First-principles data

With PBE, we obtain for AlInGa2N2As2 (Pm, No. 6) (1/1 SL) a calculated E_g of 0.00 eV.